Computed values

| formula | system | functional | remark | result |
|---|---|---|---|---|
| molybdenum (110) surface with an ordered (2×1) oxygen adlayer in three-fold hollows at half-monolayer coverage | tricarbonyl(trimethylenemethane)ruthenium adsorbed, 1.12 nm² periodic slab, gas held at 10 Pa | transition-state theory on rev-vdW-DF2//r2SCAN+rVV10 | not checked against measurements; a lower, reacted state exists | log10 of the equilibrium fractional coverage by the intact molecule, ignoring reactions (250 °C) -8.6 |
| amorphous HfO2 with 6.7 OH·nm⁻² following the surface reaction O-H* + Ru(cymene)(chd) → O-Ru(cymene)(chd·H)* | reaction Ru(cymene)(chd·H)* + H2 → RuH(cymene)(chd·H)* + H* (with that H on an atom that held the fragment), in-plane cell area 1.19 nm² | optB88-vdW//r2SCAN+rVV10 | not checked against measurements; a product has no bond to the surface, and might desorb; one patch of a glass that a learned potential made; other bonds change too | reaction energy (from the separated reactants to the adsorbed products) -0.42 eV |
| hydroxylated hexagonal La2O3(0001), with 10.0 OH per nm² | MoF6 adsorbed, 1.20 nm² cell | transition-state theory on optB88-vdW//r2SCAN+rVV10 | not checked against measurements; includes a surface proton's move; the slab has a lower form; the surface has many forms, and lower ones may exist | Arrhenius activation energy of molecular desorption (250 °C) 3.17 eV; log10 of the rate constant of molecular desorption in s⁻¹ (150 °C) -19.0; log10 of the rate constant of molecular desorption in s⁻¹ (250 °C) -11.7; log10 of the rate constant of molecular desorption in s⁻¹ (350 °C) -6.8; log10 of the rate constant of molecular desorption in s⁻¹ (450 °C) -3.3 |
| bare Pt(111) | reaction C5H14NSi* → CH2* + C4H12NSi* at a full inhibitor layer of (dimethylamino)trimethylsilane (bound by SiMe3(NMe2) → SiC5H14N* + ½ H2; 1.8 per nm²), 1.67 nm² cell | RPBE//r2SCAN+rVV10 | r2SCAN+rVV10 missed its lab check on layers' densities and losses; the products may lie far above their lowest places | reaction energy (to the adsorbed products) 0.26 eV |
| pristine Ru(0001) | reaction NiCp2 → C10H9Ni* + H* (by C-H scission; NiCp2 = bis(cyclopentadienyl)nickel) at a full inhibitor layer of aniline (bound by aniline → C6H6N* + ½ H2; 1.9 per nm²), in-plane cell area 1.57 nm² | r2SCAN+rVV10 | - | reacting C-H distance at the transition state 1.45 Å; reacting H-Ru distance at the transition state 1.66 Å; reacting C-Ru distance at the transition state 2.08 Å |
| amorphous MoO3 with 4.1 OH per nm² (a model of molybdenum's native oxide) | dimethylbis(methylcyclopentadienyl)hafnium adsorbed, 1.46 nm² cell | rev-vdW-DF2//r2SCAN+rVV10 | not checked against measurements; one patch of a glass that a learned potential made | molecular adsorption energy (negative if bound) -0.80 eV |
| pristine W(110) | tetrakis(dimethylamido)hafnium adsorbed on a full inhibitor layer of acetone (bound by acetone → C3H5O* + ½ H2; 4.7 per nm²), 1.48 nm² periodic slab, gas held at 10 Pa | transition-state theory on rev-vdW-DF2//r2SCAN+rVV10 | not checked against measurements; with estimated vibrations | log10 of the equilibrium fractional coverage by the intact molecule, ignoring reactions (250 °C) -9.8 |
| NH/TiN(111) (1 ML, adsorbed at the next-layer N sites) | reaction N-H* + HfCp(NMe2)3 → N-Hf(C5H5)(NMe2)2* + HNMe2 (HfCp(NMe2)3 = (cyclopentadienyl)tris(dimethylamido)hafnium), in-plane cell area 0.93 nm² | RPBE//r2SCAN+rVV10 | not checked against measurements; the gaseous product is hardly bound there | reaction energy (from the separated reactants to the adsorbed products) 3.22 eV |
| amorphous Al2O3 with 7.2 OH/nm² | reaction O-[C5H10F3Si]* + MoO2Cl2 → O-MoOCl2(O[C5H10F3Si])* at a full inhibitor layer of (dimethylamino)dimethyl(3,3,3-trifluoropropyl)silane (bound by SiMe2(C2H4CF3)(NMe2) + H* → SiC5H10F3* + C2H7N; 1.8 per nm²), in-plane cell area 1.11 nm² | r2SCAN+rVV10 | one patch of a glass that a learned potential made; the slab has a lower form | Bader charge of the reacting Si atom at the transition state 3.00 e; Bader charge of the reacting Mo atom at the transition state 2.65 e |
| OH/H-terminated Si(100)-(2×1) (one of each per dimer, all OH on the same side of the dimer row) | reaction O-H* + Ru(tmm)(CO)3 → O-Ru(CO)3(tmm·H)* (Ru(tmm)(CO)3 = tricarbonyl(trimethylenemethane)ruthenium) at a full inhibitor layer of (dimethylamino)trimethylsilane (bound by SiMe3(NMe2) + H* → SiC3H9* + C2H7N; 3.4 per nm²), less one molecule per cell,, in-plane cell area 1.18 nm² | rev-vdW-DF2//r2SCAN+rVV10 | not checked against measurements | transition-state energy (relative to the separated reactants) 0.95 eV; activation barrier (from the adsorbed state) 1.65 eV; shift of the transition-state energy by the inhibitor (inhibited less uninhibited surface, each at its best site) 0.49 eV; reaction energy (from the separated reactants to the adsorbed products) 0.27 eV |
| non-crystalline RuO2 skin on Ru(0001) carrying 3.8 OH groups per nm² (native oxide of ruthenium, modelled) | reaction C2H3O2* + H2O → AcOH + OH* at a full inhibitor layer of acetic acid (bound by AcOH + OH* → C2H3O2* + H2O; 3.8 per nm²), in-plane cell area 1.57 nm² | RPBE//r2SCAN+rVV10 | r2SCAN+rVV10 missed its lab check on layers' densities and losses; its electronic state is in doubt; one patch of a glass that a learned potential made; other bonds change too | activation barrier (from the adsorbed state) 1.22 eV; transition-state energy (relative to the separated reactants) 0.90 eV; reaction energy (from the separated reactants to the separated products) 0.27 eV |
| methylated amorphous SiO2 (a model of SiOCH), with 2.8 Si-CH3 and 1.4 OH per nm², carrying the product of O-H* + MoCp2H2 → O-MoH2(C5H5)* + CpH | H2 adsorbed, in-plane cell area 1.45 nm² | rev-vdW-DF2//r2SCAN+rVV10 | not checked against measurements; one patch of a glass that a learned potential made; the slab may have a lower form | molecular adsorption energy (negative if bound) -0.23 eV |
| bare Cu(111) | reaction [C5H7O2]* + HfCp(OMe)3 → OMe* + [C5H7O2]Hf(C5H5)(OMe)2* (HfCp(OMe)3 = (cyclopentadienyl)trimethoxohafnium) at a full inhibitor layer of acetylacetone (enol) (bound by Hacac → C5H7O2* + ½ H2; 2.7 per nm²), 1.48 nm² cell | rev-vdW-DF2//r2SCAN+rVV10 | not checked against measurements; a higher saddle may lie on the way; an unconfirmed saddle | transition-state energy (relative to the separated reactants) 0.48 eV; activation barrier (from the adsorbed state) 0.93 eV |
| amorphous WO3 with an OH density of 4.1 nm⁻², as a model of native W oxide | reaction MoCl5 → MoCl4* + Cl* at a full inhibitor layer of ethanol (bound by EtOH + OH* → C2H5O* + H2O; 3.4 per nm²), less one molecule per cell,, in-plane cell area 1.46 nm² | r2SCAN+rVV10 | one patch of a glass that a learned potential made | Bader charge of the reacting W atom at the transition state 2.99 e; Bader charge of the reacting O atom at the transition state -1.02 e; Bader charge of the reacting Mo atom at the transition state 2.21 e; Bader charge of the reacting Cl atom at the transition state -0.56 e |
| wurtzite-structure (B4) CoO(0001) with 5.7 bridging OH per nm², standing in for the native oxide of cobalt | MoCl5 adsorbed on a full inhibitor layer of butylphosphonic acid (bound by BuPO3H2 → PC4H10O3* + H*; 2.8 per nm²), less one molecule per cell,, in-plane cell area 1.40 nm² | transition-state theory on rev-vdW-DF2//r2SCAN+rVV10 | not checked against measurements; its electronic state is in doubt; this method nearly closes the oxide's gap; with estimated vibrations | Arrhenius activation energy of molecular desorption (400 °C) 1.57 eV; log10 of the rate constant of molecular desorption in s⁻¹ (250 °C) 2.6; log10 of the rate constant of molecular desorption in s⁻¹ (400 °C) 5.9; log10 of the rate constant of molecular desorption in s⁻¹ (550 °C) 8.1 |
| pristine Co(0001) | reaction [C5H14NSi]* + CoCp(CO)2 → C5H5* + [C5H14NSi]Co(CO)2* (CoCp(CO)2 = dicarbonyl(cyclopentadienyl)cobalt) at a full inhibitor layer of (dimethylamino)trimethylsilane (bound by SiMe3(NMe2) → SiC5H14N* + ½ H2; 2.0 per nm²), in-plane cell area 1.47 nm² | r2SCAN+rVV10 | not checked against measurements | reaction energy (from the separated reactants to the adsorbed products) -1.06 eV |
| pristine TiC(100) | reaction HfCp(NMe2)3 → C11H22HfN3* + H* (by C-H scission; HfCp(NMe2)3 = (cyclopentadienyl)tris(dimethylamido)hafnium), in-plane cell area 1.21 nm² | rev-vdW-DF2//r2SCAN+rVV10 | not checked against measurements | reaction energy (from the separated reactants to the adsorbed products) -0.97 eV |
| θ-TaN(0001), with a full layer of NH in the places of the next N versus amorphous Si3N4 with 4.3 NH2 and 4.3 NH per nm² | initial uptake of MoF6 with no inhibitor, at 10 Pa precursor | transition-state theory on rev-vdW-DF2//r2SCAN+rVV10 (no better than guessing on published processes) | this method missed its lab check on sticking probabilities; first steps on ideal surfaces, not a film's selectivity; one patch of a glass that a learned potential made; the slab has a lower form; this approach missed its lab check on selectivity; uptake on NH-covered TaN may be too high | log10 of the uptake rate on NH-covered TaN over that on Si3N4 (250 °C) -4.7; log10 of the uptake rate on NH-covered TaN over that on Si3N4 (400 °C) -3.5; log10 of the uptake rate on NH-covered TaN over that on Si3N4 (550 °C) -2.8 |
| uncovered cubic TaN(100) in a distorted form | reaction MoO2Cl2 → MoO2Cl* + Cl* at a full inhibitor layer of pyridine (bound by pyridine → C5H4N* + ½ H2; 5.2 per nm²), less one molecule per cell,, in-plane cell area 1.54 nm² | r2SCAN+rVV10 | not checked against measurements; the ideal slab's distortion is peculiar to this cell | reaction energy (from the separated reactants to the adsorbed products) -3.33 eV |